At the r²SCAN level, PdPt19Al12 [Cm] shows a mean density of states in a window of roughly ±0.4 eV centred on EF of 0.276 states/eV per atom.
At the LDA level, Sc4P3Se [Pm-3m] shows a mean density of states in a window of roughly ±0.4 eV centred on EF of 0.231 states/eV per atom.